Relaxed structures from a DFT study of the etch step (*O)3Si(OH) + H2O(g) → (*O)2Si(OH)2 + *OH (H2O breaking the Si-O back bond) on amorphous SiO2 with 1.4 free OH per nm²

They can include metastable forms, forms that only their symmetry keeps from distorting, and reference structures, such as a clean host or a free molecule. Many lattices were held, and may come from another functional. Learned potentials proposed many of the starting structures, and made any amorphous part.

A slab (10 H, 59 O and 29 Si atoms), relaxed in r2SCAN+rVV10 with the first 34 atoms held:
98
Lattice="12.0481 0 0 -0.1842 12.0409 0 0 0 25" pbc="T T F"
H 6.495 8.504 6
H 1.397 2.37 6.221
H 5.891 4.253 6.189
H 11.44 11.547 6.235
O 0.269 11.591 6.618
O 0.771 2.226 6.933
O 8.161 3.645 7.092
H 10.633 4.226 7.212
Si 6.606 3.958 7.436
Si 6.571 8.685 7.449
Si 0.771 0.764 7.654
O 7.192 10.182 7.744
H 2.94 4.14 7.884
Si 9.444 3.98 8.027
O 5.941 2.668 8.148
O 7.549 7.546 8.092
O 5.076 8.57 8.086
O 2.237 0.405 8.21
O 6.488 5.182 8.481
O 9.145 0.083 8.704
O 11.695 0.874 8.784
O 9.067 5.368 8.81
O 3.884 10.753 8.875
O 9.703 2.679 8.951
Si 7.654 6.183 8.968
Si 7.948 10.878 9.001
Si 3.326 0.06 9.347
Si 10.2 1.178 9.301
Si 4.285 9.267 9.312
O 8.806 9.659 9.647
O 2.968 8.441 9.835
O 6.863 11.426 10.101
O 5.329 9.28 10.562
O 2.308 11.819 10.685
Si 2.987 4.292 9.356
O 3.064 5.885 9.525
Si 5.342 2.502 9.632
O 4.481 1.143 9.651
O 4.347 3.703 10.009
O 1.759 3.63 10.206
O 6.601 2.609 10.637
O 7.38 6.382 10.557
Si 2.861 7.041 10.606
O 10.454 1.074 10.872
O 1.402 6.807 11.278
Si 9.116 9.504 11.272
O 9.162 3.241 11.537
O 4.095 7.117 11.669
O 9.026 7.961 11.72
O 10.528 10.151 11.719
Si 7.075 11.607 11.683
Si 7.734 2.505 11.757
Si 1.37 3.32 11.762
O 8.12 0.924 11.899
Si 10.459 2.306 11.915
O 11.809 3.17 11.851
Si 7.748 7.001 12.014
Si 5.056 8.413 11.951
O 7.959 10.321 12.084
Si 2.025 0.288 12.163
O 2.086 1.93 12.238
O 6.457 7.861 12.519
O 0.31 11.902 12.49
O 5.792 11.897 12.642
O 1.778 4.63 12.676
Si 1.194 6.168 12.759
O 4.314 9.373 13.015
Si 11.33 10.748 13.004
O 7.192 2.977 13.177
O 8.059 5.881 13.151
O 10.227 1.625 13.34
O 11.731 6.124 13.35
O 2.824 11.63 13.255
O 0.224 9.552 13.559
O 1.941 7.294 13.696
Si 3.606 10.424 14.02
O 10.25 11.35 14.116
Si 9.332 0.54 14.205
Si 6.255 0.059 14.275
O 7.697 11.692 14.329
Si 1.193 8.575 14.418
H 8.429 9.724 14.431
O 8.819 8.865 14.636
Si 7.507 2.639 14.735
Si 8.279 5.665 14.762
O 2.471 9.547 14.872
O 4.852 11.153 14.867
O 6.235 1.56 14.969
Si 11.403 6.345 14.953
O 9.81 6.073 15.124
O 8.795 1.748 15.222
H 8.154 8.406 15.167
O 7.784 4.161 15.277
O 0.103 7.777 15.386
O 7.361 6.702 15.626
H 6.44 6.461 15.752
O 0.046 5.186 15.86
H 0.866 5.414 16.303

A slab (10 H, 59 O and 29 Si atoms), relaxed in r2SCAN+rVV10 with the first 34 atoms held:
98
Lattice="12.0481 0 0 -0.1842 12.0409 0 0 0 25" pbc="T T F"
H 6.495 8.504 6
H 1.397 2.37 6.221
H 5.891 4.253 6.189
H 11.44 11.547 6.235
O 0.269 11.591 6.618
O 0.771 2.226 6.933
O 8.161 3.645 7.092
H 10.633 4.226 7.212
Si 6.606 3.958 7.436
Si 6.571 8.685 7.449
Si 0.771 0.764 7.654
O 7.192 10.182 7.744
H 2.94 4.14 7.884
Si 9.444 3.98 8.027
O 5.941 2.668 8.148
O 7.549 7.546 8.092
O 5.076 8.57 8.086
O 2.237 0.405 8.21
O 6.488 5.182 8.481
O 9.145 0.083 8.704
O 11.695 0.874 8.784
O 9.067 5.368 8.81
O 3.884 10.753 8.875
O 9.703 2.679 8.951
Si 7.654 6.183 8.968
Si 7.948 10.878 9.001
Si 3.326 0.06 9.347
Si 10.2 1.178 9.301
Si 4.285 9.267 9.312
O 8.806 9.659 9.647
O 2.968 8.441 9.835
O 6.863 11.426 10.101
O 5.329 9.28 10.562
O 2.308 11.819 10.685
Si 2.977 4.304 9.363
O 3.049 5.897 9.53
Si 5.338 2.506 9.631
O 4.48 1.144 9.651
O 4.34 3.706 10.005
O 1.75 3.67 10.236
O 7.356 6.419 10.538
O 6.603 2.615 10.631
Si 2.844 7.047 10.62
O 10.468 1.082 10.869
O 1.398 6.815 11.317
Si 9.116 9.503 11.281
O 9.161 3.234 11.564
O 4.102 7.118 11.66
Si 7.081 11.604 11.68
Si 7.732 2.49 11.753
Si 1.358 3.363 11.795
O 8.995 7.968 11.795
O 10.535 10.127 11.751
O 8.134 0.914 11.871
Si 10.464 2.3 11.93
O 11.798 3.185 11.879
Si 5.042 8.421 11.948
Si 7.704 6.989 12.005
O 7.959 10.317 12.086
Si 2.039 0.315 12.162
O 2.077 1.957 12.238
O 6.44 7.869 12.548
O 0.33 11.9 12.5
O 5.806 11.9 12.644
O 1.741 4.666 12.728
Si 1.224 6.237 12.841
O 4.315 9.408 12.988
Si 11.366 10.738 13.021
O 7.947 5.808 13.087
O 7.17 2.927 13.173
O 2.869 11.689 13.246
O 10.251 1.568 13.335
O 11.806 6.282 13.518
O 0.261 9.552 13.595
O 2.067 7.373 13.675
Si 3.646 10.474 14.004
Si 9.342 0.519 14.216
O 10.267 11.306 14.157
Si 6.281 0.044 14.275
O 7.714 11.687 14.329
Si 1.314 8.619 14.453
Si 7.459 2.606 14.74
Si 8.308 5.5 14.661
O 9.874 5.552 14.899
O 2.544 9.635 14.889
O 4.896 11.138 14.872
O 6.216 1.526 14.992
Si 11.274 6.523 15.083
O 8.788 1.76 15.199
O 7.599 4.142 15.279
H 6.876 7.17 15.26
O 10.071 7.907 15.266
O 7.731 6.81 15.515
H 9.105 7.716 15.463
O 0.366 7.868 15.517
H 10.43 8.732 15.62
O 11.843 5.587 16.301
H 0.563 5.985 16.719

A slab (10 H, 59 O and 29 Si atoms), relaxed in r2SCAN+rVV10 with the first 34 atoms held:
98
Lattice="12.0481 0 0 -0.1842 12.0409 0 0 0 25" pbc="T T F"
H 6.495 8.504 6
H 1.397 2.37 6.221
H 5.891 4.253 6.189
H 11.44 11.547 6.235
O 0.269 11.591 6.618
O 0.771 2.226 6.933
O 8.161 3.645 7.092
H 10.633 4.226 7.212
Si 6.606 3.958 7.436
Si 6.571 8.685 7.449
Si 0.771 0.764 7.654
O 7.192 10.182 7.744
H 2.94 4.14 7.884
Si 9.444 3.98 8.027
O 5.941 2.668 8.148
O 7.549 7.546 8.092
O 5.076 8.57 8.086
O 2.237 0.405 8.21
O 6.488 5.182 8.481
O 9.145 0.083 8.704
O 11.695 0.874 8.784
O 9.067 5.368 8.81
O 3.884 10.753 8.875
O 9.703 2.679 8.951
Si 7.654 6.183 8.968
Si 7.948 10.878 9.001
Si 3.326 0.06 9.347
Si 10.2 1.178 9.301
Si 4.285 9.267 9.312
O 8.806 9.659 9.647
O 2.968 8.441 9.835
O 6.863 11.426 10.101
O 5.329 9.28 10.562
O 2.308 11.819 10.685
Si 2.953 4.303 9.368
O 4.473 1.15 9.648
Si 5.325 2.514 9.626
O 2.982 5.893 9.579
O 4.327 3.716 9.998
O 1.73 3.648 10.228
O 7.332 6.418 10.535
O 6.582 2.619 10.632
Si 2.832 7.066 10.652
O 10.468 1.094 10.875
Si 9.116 9.485 11.292
O 1.406 6.926 11.401
O 9.132 3.247 11.542
Si 7.716 2.486 11.744
O 4.089 7.123 11.69
Si 7.087 11.598 11.676
Si 1.326 3.37 11.79
O 8.969 7.944 11.796
O 10.534 10.081 11.808
O 8.13 0.914 11.858
Si 10.436 2.322 11.927
O 11.765 3.214 11.875
Si 5.036 8.431 11.941
Si 7.661 6.99 12.006
O 7.961 10.312 12.085
Si 2.027 0.312 12.162
O 2.021 1.955 12.239
O 6.427 7.899 12.549
O 0.347 11.828 12.528
O 5.801 11.884 12.625
O 1.713 4.692 12.703
Si 1.103 6.231 12.844
O 4.288 9.435 12.93
O 7.808 5.794 13.093
Si 11.337 10.72 13.088
O 7.157 2.91 13.169
O 11.576 6.107 13.21
O 2.903 11.744 13.236
O 10.215 1.627 13.349
O 0.179 9.541 13.766
O 1.724 7.305 13.922
Si 3.676 10.51 13.959
Si 9.32 0.562 14.226
O 10.247 11.367 14.168
Si 6.278 0.015 14.254
O 7.71 11.706 14.312
Si 8.089 5.369 14.649
Si 1.304 8.738 14.634
Si 7.35 2.568 14.744
O 9.666 5.033 14.741
Si 10.938 6.034 14.714
O 2.617 9.671 14.848
O 4.928 11.094 14.859
O 6.134 1.483 14.969
O 10.414 7.53 15.14
O 8.717 1.789 15.208
O 7.295 4.093 15.31
H 6.948 7.108 15.549
H 9.496 7.571 15.454
O 7.804 6.673 15.595
O 0.002 5.476 15.748
H 11.811 8.307 16.1
O 0.73 8.413 16.114
H 0.577 6.136 16.153

A slab (10 H, 59 O and 29 Si atoms), relaxed in r2SCAN+rVV10 with the first 34 atoms held:
98
Lattice="12.0481 0 0 -0.1842 12.0409 0 0 0 25" pbc="T T F"
H 6.495 8.504 6
H 1.397 2.37 6.221
H 5.891 4.253 6.189
H 11.44 11.547 6.235
O 0.269 11.591 6.618
O 0.771 2.226 6.933
O 8.161 3.645 7.092
H 10.633 4.226 7.212
Si 6.606 3.958 7.436
Si 6.571 8.685 7.449
Si 0.771 0.764 7.654
O 7.192 10.182 7.744
H 2.94 4.14 7.884
Si 9.444 3.98 8.027
O 5.941 2.668 8.148
O 7.549 7.546 8.092
O 5.076 8.57 8.086
O 2.237 0.405 8.21
O 6.488 5.182 8.481
O 9.145 0.083 8.704
O 11.695 0.874 8.784
O 9.067 5.368 8.81
O 3.884 10.753 8.875
O 9.703 2.679 8.951
Si 7.654 6.183 8.968
Si 7.948 10.878 9.001
Si 3.326 0.06 9.347
Si 10.2 1.178 9.301
Si 4.285 9.267 9.312
O 8.806 9.659 9.647
O 2.968 8.441 9.835
O 6.863 11.426 10.101
O 5.329 9.28 10.562
O 2.308 11.819 10.685
Si 2.988 4.293 9.353
O 3.078 5.887 9.514
Si 5.344 2.503 9.636
O 4.485 1.141 9.652
O 4.345 3.7 10.008
O 1.755 3.636 10.199
O 6.6 2.627 10.646
O 7.394 6.395 10.558
Si 2.861 7.037 10.599
O 10.466 1.079 10.87
O 1.405 6.791 11.266
Si 9.106 9.519 11.277
O 9.17 3.247 11.539
O 4.095 7.118 11.663
O 10.518 10.166 11.724
Si 7.071 11.624 11.683
Si 7.74 2.511 11.762
Si 1.379 3.326 11.76
O 9.011 7.99 11.788
O 8.132 0.93 11.866
Si 10.466 2.309 11.913
O 11.816 3.172 11.861
Si 5.037 8.42 11.949
Si 7.744 6.989 12.024
O 7.942 10.326 12.089
Si 2.027 0.294 12.161
O 2.093 1.934 12.229
O 6.454 7.878 12.514
O 0.306 11.916 12.49
O 5.795 11.93 12.644
O 1.796 4.629 12.67
Si 1.21 6.166 12.759
O 4.328 9.392 13.017
Si 11.337 10.758 13.004
O 7.217 2.958 13.195
O 8.049 5.903 13.178
O 10.238 1.614 13.336
O 11.747 6.11 13.342
O 2.819 11.633 13.251
O 0.222 9.558 13.558
O 1.949 7.314 13.67
H 7.016 8.883 14.034
Si 3.606 10.436 14.028
O 10.246 11.331 14.131
Si 9.345 0.544 14.215
Si 6.248 0.09 14.283
O 7.7 11.73 14.308
Si 1.2 8.574 14.414
Si 7.54 2.646 14.761
Si 8.249 5.691 14.811
H 7.867 9.883 14.827
Si 11.413 6.338 14.946
O 7.355 9.07 14.921
O 2.468 9.558 14.865
O 4.838 11.193 14.863
O 6.26 1.577 14.999
O 9.812 6.12 15.105
O 8.831 1.741 15.248
O 7.863 4.148 15.287
O 0.092 7.777 15.356
H 7.342 7.552 15.61
O 7.256 6.578 15.692
O 0.134 5.246 15.866
H 11.741 4.409 16.026

A slab (10 H, 59 O and 29 Si atoms), relaxed in r2SCAN+rVV10 with the first 34 atoms held:
98
Lattice="12.0481 0 0 -0.1842 12.0409 0 0 0 25" pbc="T T F"
H 6.495 8.504 6
H 1.397 2.37 6.221
H 5.891 4.253 6.189
H 11.44 11.547 6.235
O 0.269 11.591 6.618
O 0.771 2.226 6.933
O 8.161 3.645 7.092
H 10.633 4.226 7.212
Si 6.606 3.958 7.436
Si 6.571 8.685 7.449
Si 0.771 0.764 7.654
O 7.192 10.182 7.744
H 2.94 4.14 7.884
Si 9.444 3.98 8.027
O 5.941 2.668 8.148
O 7.549 7.546 8.092
O 5.076 8.57 8.086
O 2.237 0.405 8.21
O 6.488 5.182 8.481
O 9.145 0.083 8.704
O 11.695 0.874 8.784
O 9.067 5.368 8.81
O 3.884 10.753 8.875
O 9.703 2.679 8.951
Si 7.654 6.183 8.968
Si 7.948 10.878 9.001
Si 3.326 0.06 9.347
Si 10.2 1.178 9.301
Si 4.285 9.267 9.312
O 8.806 9.659 9.647
O 2.968 8.441 9.835
O 6.863 11.426 10.101
O 5.329 9.28 10.562
O 2.308 11.819 10.685
Si 3.069 4.285 9.359
O 3.143 5.879 9.516
O 4.477 1.135 9.641
Si 5.379 2.456 9.631
O 4.435 3.693 10.032
O 1.844 3.616 10.199
O 7.35 6.382 10.55
O 6.696 2.36 10.575
Si 2.866 7.029 10.591
O 10.383 1.06 10.878
O 1.394 6.754 11.216
Si 9.121 9.471 11.253
O 9.143 3.207 11.582
O 10.561 10.086 11.618
O 11.813 3.188 11.713
Si 1.381 3.32 11.734
O 4.083 7.111 11.671
O 9.007 7.936 11.71
Si 7.054 11.556 11.704
Si 7.724 2.477 11.786
Si 10.492 2.307 11.915
Si 7.708 7.007 12.007
Si 5.024 8.418 11.953
O 7.975 10.3 12.075
Si 1.984 0.28 12.151
O 8.156 0.872 12.185
O 2.051 1.921 12.242
O 0.262 11.893 12.423
O 6.434 7.885 12.516
O 5.741 11.86 12.601
O 1.745 4.623 12.667
Si 1.145 6.159 12.714
Si 11.267 10.75 12.927
O 4.248 9.37 12.994
O 6.986 3.066 13.059
O 7.995 5.88 13.136
O 11.67 6.099 13.278
O 2.749 11.613 13.259
O 10.357 1.651 13.351
O 1.857 7.322 13.625
O 0.136 9.592 13.591
Si 9.161 0.576 13.925
O 10.054 11.341 13.879
Si 3.521 10.397 14.015
Si 6.168 0.023 14.261
Si 1.1 8.565 14.397
O 7.577 11.645 14.379
H 8.579 9.729 14.509
Si 7.306 2.683 14.615
O 8.869 8.816 14.632
Si 8.193 5.658 14.744
O 6.079 1.571 14.859
O 8.635 1.818 14.918
Si 11.343 6.299 14.89
O 2.392 9.52 14.861
O 4.764 11.13 14.852
O 9.753 5.973 15.089
O 7.594 4.177 15.223
H 8.197 8.414 15.198
O 0.01 7.732 15.327
O 7.336 6.726 15.626
O 0.107 5.206 15.778
H 11.767 4.331 15.853
H 6.443 6.477 15.873

A slab (10 H, 59 O and 29 Si atoms), relaxed in r2SCAN+rVV10 with the first 34 atoms held:
98
Lattice="12.0481 0 0 -0.1842 12.0409 0 0 0 25" pbc="T T F"
H 6.495 8.504 6
H 1.397 2.37 6.221
H 5.891 4.253 6.189
H 11.44 11.547 6.235
O 0.269 11.591 6.618
O 0.771 2.226 6.933
O 8.161 3.645 7.092
H 10.633 4.226 7.212
Si 6.606 3.958 7.436
Si 6.571 8.685 7.449
Si 0.771 0.764 7.654
O 7.192 10.182 7.744
H 2.94 4.14 7.884
Si 9.444 3.98 8.027
O 5.941 2.668 8.148
O 7.549 7.546 8.092
O 5.076 8.57 8.086
O 2.237 0.405 8.21
O 6.488 5.182 8.481
O 9.145 0.083 8.704
O 11.695 0.874 8.784
O 9.067 5.368 8.81
O 3.884 10.753 8.875
O 9.703 2.679 8.951
Si 7.654 6.183 8.968
Si 7.948 10.878 9.001
Si 3.326 0.06 9.347
Si 10.2 1.178 9.301
Si 4.285 9.267 9.312
O 8.806 9.659 9.647
O 2.968 8.441 9.835
O 6.863 11.426 10.101
O 5.329 9.28 10.562
O 2.308 11.819 10.685
Si 2.986 4.292 9.355
O 3.065 5.885 9.522
Si 5.342 2.502 9.632
O 4.482 1.142 9.651
O 4.345 3.702 10.009
O 1.757 3.632 10.205
O 6.599 2.612 10.639
O 7.38 6.381 10.557
Si 2.861 7.041 10.603
O 10.456 1.076 10.872
O 1.403 6.804 11.276
Si 9.114 9.505 11.273
O 9.161 3.243 11.536
O 4.096 7.115 11.665
O 9.024 7.961 11.721
O 10.527 10.151 11.723
Si 7.075 11.608 11.682
Si 7.734 2.505 11.757
Si 1.37 3.32 11.762
O 8.12 0.924 11.893
Si 10.458 2.307 11.915
O 11.808 3.17 11.854
Si 5.054 8.413 11.95
Si 7.746 7.002 12.015
O 7.957 10.321 12.084
Si 2.024 0.288 12.163
O 2.086 1.93 12.237
O 6.456 7.863 12.519
O 0.309 11.901 12.491
O 5.793 11.9 12.642
O 1.78 4.629 12.675
Si 1.197 6.167 12.758
O 4.31 9.375 13.008
Si 11.331 10.747 13.007
O 7.195 2.973 13.179
O 8.054 5.883 13.155
O 10.222 1.625 13.34
O 11.732 6.124 13.345
O 2.822 11.631 13.257
O 0.225 9.552 13.564
O 1.944 7.292 13.696
Si 3.604 10.423 14.019
O 10.251 11.351 14.12
Si 9.332 0.54 14.208
Si 6.254 0.059 14.275
O 7.696 11.694 14.328
Si 1.195 8.572 14.419
H 8.438 9.721 14.446
O 8.831 8.861 14.637
Si 7.509 2.637 14.738
Si 8.279 5.664 14.764
Si 11.406 6.34 14.949
O 2.473 9.544 14.873
O 4.852 11.151 14.865
O 6.236 1.56 14.973
O 9.813 6.064 15.121
O 8.796 1.746 15.229
H 8.178 8.4 15.18
O 7.778 4.161 15.279
O 0.105 7.771 15.385
O 7.372 6.705 15.635
O 0.054 5.178 15.849
H 6.461 6.458 15.809
H 0.873 5.408 16.292
